Calculated properties

At the ωB97M-V//ωB97X-D3(BJ) level, the gas-phase reaction Hf(CH3O)3Cp + B(OH)(OSiH3)2 → Hf(OB(OSiH3)2)(CH3O)2Cp + CH3OH (second reactant: a molecular model of boron's hydroxyl; surface modeled: silica) (remark: not checked against measurements) shows a Gibbs free energy change for the reaction at 100 °C and 1 bar of -4.7 kJ mol⁻¹, a Gibbs free energy change for the reaction at 200 °C and 1 bar of -1.8 kJ mol⁻¹, a Gibbs free energy change for the reaction at 300 °C and 1 bar of 1.2 kJ mol⁻¹ and a Gibbs free energy change for the reaction at 400 °C and 1 bar of 4.1 kJ mol⁻¹.